| Formula | Space group | System | Functional | Remark | Result |
|---|---|---|---|---|---|
| hydroxylated monoclinic ZrO2(-111), with 4.5 bridging OH per nm² | - | reaction [C4H8O]H* + Hf(NMe2)4 → [C4H8O]Hf(NMe2)3* + HNMe2 (Hf(NMe2)4 = tetrakis(dimethylamido)hafnium) at a full inhibitor layer of butanal (bound by butanal + H* → C4H9O*; 3.0 per nm²), less one molecule per cell,, 1.33 nm² cell | r2SCAN+rVV10 | not checked against measurements | reaction energy (from the separated reactants to the adsorbed products) -1.63 eV |
| wurtzite GaN | No. 186 | N-site O neighboring a N vacancy, global-minimum configuration found for each charge state | r2SCAN | the pair may not be bound; not checked against measurements | lowest principal value of the elastic dipole (positive if it expands the crystal) (charge +2, Fermi level at the valence band top) -3.1 eV; middle principal value of the elastic dipole (positive if it expands the crystal) (charge +2, Fermi level at the valence band top) 2.0 eV; highest principal value of the elastic dipole (positive if it expands the crystal) (charge +2, Fermi level at the valence band top) 4.2 eV |
| the aqueous half-reaction [Ru(CH3N5)(OH)(H2O)4]²⁺ + e⁻ ⇌ [Ru(CH2N5)(H2O)5]⁺ | - | ligand, in any protonation state: 5-aminotetrazolate | PBE0-D3(BJ)/SMD//B3LYP-D4 with 12 explicit outer waters | the method's mean absolute error on like measurements is 0.19 V | standard reduction potential vs SHE 0.13 V |
| polar orthorhombic (Pca21) ZrO2 with Nb on 12.5% of the cation sites and N on 6.25% of the anion sites | - | stress-free, one quasi-random Zr28Nb4O60N4 cell, uniform polarization reversal with the polar and spacer layers swapping roles | PBEsol | not checked against measurements | switching barrier 63.6 meV per formula unit; energy of the reversed state relative to the start, with the dopants left in place 34.8 meV per formula unit; spontaneous polarization (half the charge switched along c) 57.4 μC/cm² |
| tetragonal (P42/nmc) ZrO2 with Tm on 12.5% of the cation sites and compensating vacancies on 3.12% of the O sites | - | stress-free, one quasi-random Zr28Tm4O62 cell | r2SCAN+rVV10 | not checked against measurements | Hill bulk modulus 190 GPa; Hill shear modulus 76 GPa |
| β-ZrF4 (100) facet | - | reaction Zr* + 4 F* + 3 SiI4(g) → Zr vacancy + ZrFI3(g) + 3 SiFI3(g) at a top Zr atom (originally bonded to 6 F), 1.54 nm² surface cell | rev-vdW-DF2//r2SCAN+rVV10 | r2SCAN+rVV10 missed its lab check on which materials etch | overall reaction energy per atom removed 2.10 eV |
| amorphous indium zinc oxide with an atomic In:Zn ratio of 1:1 | - | O atom (neighbours Zn at 1.93 Å (which has 4 O), In at 2.19 Å (4 O), In at 2.31 Å (6 O), In at 2.36 Å (7 O); 3.24 Å from the defect) at interstitial H (charge -1; as H on metal; nearest metals In at 1.8 Å, Zn at 2.3 Å, Zn at 2.7 Å, Zn at 2.9 Å and Zn at 3.0 Å) | LAK on r2SCAN geometries | such values missed their lab check; a learned potential made the glass; usually not the lowest form at this charge; includes a lasting rearrangement of the glass | quadrupole coupling C_Q of ¹⁷O 3.04 MHz; field-gradient asymmetry η 0.25 |
| HfO2:Si,Ce (6.25 and 6.25 cat%, respectively) in the monoclinic P21/c phase | - | 0 GPa, Hf28Si2Ce2O64 quasirandom supercell, single configuration | r2SCAN+rVV10 | - | mean static permittivity (at fixed strain) 18.2; lowest principal static permittivity (at fixed strain) 15.7; middle principal static permittivity (at fixed strain) 18.1; highest principal static permittivity (at fixed strain) 20.7 |
| gas-phase reaction AlMe2(nBu) → AlMe2 + nBu | - | - | CCSD(T)//PBE0-D3(BJ) | not checked against measurements | bond dissociation enthalpy at 298 K 329.3 kJ/mol |
| amorphous mixed oxide of indium, gallium and zinc in the atomic proportions 1:3:2 | - | In atom (neighbours O at 2.04, 2.10, 2.13 and 2.25 Å; nearest metal Ga at 3.07 Å; 2.04 Å from the defect) at an O vacancy (charge +1; the missing O was bonded to 2 In, 1 Ga and 1 Zn; nearest metals In at 2.0 Å, In at 2.0 Å, Ga at 2.2 Å, Zn at 2.5 Å and Zn at 3.6 Å) | HSE06 on r2SCAN geometries | not checked against measurements; a learned potential made the glass; this method's Ga and In couplings were 30 to 70% too small in two measured radicals; the isotropic part lacks core polarization; this form is never the stable one in HSE06 | isotropic ¹¹⁵In hyperfine coupling 1064 MHz; principal ¹¹⁵In hyperfine value (smallest in size) 1031 MHz; principal ¹¹⁵In hyperfine value (middle in size) 1033 MHz; principal ¹¹⁵In hyperfine value (largest in size) 1127 MHz |
| orthorhombic intermetallic CaAg | No. 63 | orientation-averaged, single crystal, diffuse surface scattering (p = 0) | r2SCAN+SOC + a Boltzmann size-effect model | not checked against measurements; its bulk resistivity comes from a calculation that missed its lab check | square-wire resistivity at 295 K (5 nm wide) 43.1 μΩ cm; square-wire resistivity at 295 K (10 nm wide) 27.7 μΩ cm; square-wire resistivity at 295 K (20 nm wide) 19.8 μΩ cm; square-wire resistivity at 295 K (50 nm wide) 15.0 μΩ cm |
| organosilicate glass (SiCOH) with CH3/Si = 1/3 (Si30C10O55H30 model) | - | one H2O molecule, at the bottleneck of one simulation cell, within a ring of 13 Si and 13 O, centered 1.35 Å from the nearest atom of the unperturbed glass, shortest contact H···O 1.80 Å | transition-state theory on r2SCAN+rVV10 | not checked against measurements; the glass is a bond-switching model; one of the path's saddles is unconfirmed, so the barrier may be too low; a lower path may be missing; uncertain by an order of magnitude or more; a real film may be far more permeable | log10 of the permeability in mol/(m s Pa) (that cell's, dilute gas, 200 °C) -15.3; log10 of the permeability in mol/(m s Pa) (that cell's, dilute gas, 400 °C) -15.1 |
| H at an interstitial site in amorphous In-Ga oxide (In:Ga = 1:2 at. ratio) | - | independent structural model 1 with 180 atoms | r2SCAN + transition-state theory | a learned potential made the glass; the activation energy is too high, to judge by measurements | log10 of the defect's diffusivity in cm²/s (at 100 °C, Fermi level at the conduction band minimum, with trapping at charge -1) -20.0; log10 of the defect's diffusivity in cm²/s (at 200 °C, Fermi level at the conduction band minimum, with trapping at charge -1) -16.1; log10 of the defect's diffusivity in cm²/s (at 300 °C, Fermi level at the conduction band minimum, with trapping at charge -1) -13.5; log10 of the defect's diffusivity in cm²/s (at 400 °C, Fermi level at the conduction band minimum, with trapping at charge -1) -11.7 |
| dissociation of adsorbed SiF3CH3 into adsorbed SiF2CH3 and F on W(110) | - | - | r2SCAN+rVV10//rev-vdW-DF2 | not checked against measurements | reaction energy (each species adsorbed separately) -0.77 eV |
| Ti(HN(CH3)2)(NH2) on N/Ti-terminated TiN(100) | - | - | RPBE//rev-vdW-DF2 | the same calculation in rev-vdW-DF2 missed its lab check | formation energy (against Ti(s), CH4(g), NH3(g) and H2(g)) 2.50 eV |
| monoclinic HfZrO4 (hafnium zirconium oxide) | No. 7 | Hf-site W neighboring an O interstitial, polar orthorhombic phase, Hf and Zr in alternate (001) planes, charge 0, on the O site with 2 Hf at 2.04 to 2.13 Å and 1 Zr at 2.17 Å, atom: Zr with 8 O at 2.01 to 2.39 Å, 2.4 Å from the defect | HSE06 ΔSCF on r2SCAN geometries | such values missed their lab check, which had only other elements | core-level Zr 3d binding-energy shift (relative to the perfect crystal) -0.16 eV |
| amorphous SiO2 with 4.1 OH per nm² | - | tetrakis(dimethylamido)hafnium adsorbed on a full inhibitor layer of methanesulfonic acid (bound by MeSO3H + OH* → CH3SO3* + H2O; 3.4 per nm²), less one molecule per cell,, 1.45 nm² cell | HSE06-D3(BJ)//r2SCAN+rVV10 | not checked against measurements; one patch of a glass that a learned potential made; the slab has a lower form | molecular adsorption energy (negative if bound) -0.83 eV |
| wz-Al0.75Sc0.25N with a cation-site Y concentration of 8.33% | - | (0001) thin film, in-plane biaxial strain -2%, one Al32Sc12Y4N48 quasirandom supercell, homogeneous ferroelectric switching along the path through the planar h-BN-like configuration | PBEsol | - | spontaneous polarization (half the charge switched along c) 120.0 μC/cm² |
| clean Ru(0001) surface | - | reaction Ru(tmm)(CO)3 → C7H5O3Ru* + H* (by C-H scission; Ru(tmm)(CO)3 = tricarbonyl(trimethylenemethane)ruthenium) at a full inhibitor layer of ethanol (bound by EtOH → C2H5O* + ½ H2; 5.7 per nm²), 1.57 nm² supercell | rev-vdW-DF2//r2SCAN+rVV10 | not checked against measurements; an unconfirmed saddle; the inhibitors move aside, over an unknown barrier | transition-state energy (relative to the separated reactants) 0.96 eV; activation barrier (from the adsorbed state) 1.33 eV; shift of the transition-state energy by the inhibitor (inhibited less uninhibited surface, each at its best site) 4.00 eV |
| low-density a-InGaZnO4 model with ρ = 5.24 g·cm⁻³ | - | O atom (of a hydroxyl; neighbours Ga at 1.85 Å (which has 4 O), In at 2.15 Å (3 O); H at 0.998 Å; 1.0 Å from the defect) at interstitial H (charge -1; as a hydroxyl; nearest metals Ga at 2.5 Å, Zn at 2.5 Å, In at 2.7 Å, Zn at 3.0 Å and In at 3.1 Å) | r2SCAN | not checked against measurements; a learned potential made the glass; it may ionize in a larger cell; metals trap two of the electrons, and in HSE06 such forms are almost never as stable as charge +1; includes a lasting rearrangement of the glass; without the cell's charged background, about 0.2 eV higher per unit of positive charge; with the core hole its sign may differ | initial-state O 1s binding-energy shift (relative to its element's mean in the defect-free film) 0.05 eV; initial-state O 1s binding-energy shift (relative to the same atom without the defect) 0.29 eV |
| ion-pair production in the gas phase (e + SiHFClI → SiFClI⁺ + H⁻ + e) | - | - | PBE0-D3(BJ)//ωB97X-D3(BJ) | not checked against measurements | thermochemical threshold energy at 0 K 10.98 eV |
| Si-N bond breaking by OH⁻ (aqueous, SiO_xN_y cluster model Si(OSiH3)3-NHSiH3) | - | with 3 extra explicit water molecules and 1 M etchant, via an associative route | ωB97M-V/C-PCM//B3LYP-D4 | this method missed its lab check | Gibbs energy of the reactant complex relative to the separated reactants (25 °C) 35.5 kJ/mol; Gibbs energy of the first transition state relative to the separated reactants (Si-O forms, 25 °C) 38.8 kJ/mol; Gibbs energy of the first intermediate relative to the separated reactants (adduct, 25 °C) -5.4 kJ/mol; Gibbs energy of the second transition state relative to the separated reactants (H transfer, 25 °C) 32.4 kJ/mol; Gibbs energy of the second intermediate relative to the separated reactants (adduct, 25 °C) 20.3 kJ/mol; Gibbs energy of the product complex relative to the separated reactants (25 °C) -32.7 kJ/mol |
| a single Ni adatom on monolayer MoS2 | - | - | HSE06+D3(BJ)//r2SCAN+rVV10 | the same calculation in r2SCAN+rVV10 missed its lab check on metal adatoms; D3's coefficients switch near this geometry | adsorption energy from the free atom (negative if bound) -2.423 eV |
| gaseous AlMe2(OSiMe3)⁻ | - | doublet, anion of: dimethyl(trimethylsiloxo)aluminium | ωB97X-D3(BJ) | the ion is at best metastable | shortest Al-C distance (center to ligand) 2.002 Å; longest Al-C distance (center to ligand) 2.012 Å; Al-O distance 1.779 Å; C-Al-C angle 112 degrees; smallest C-Al-O angle 108 degrees; largest C-Al-O angle 109 degrees |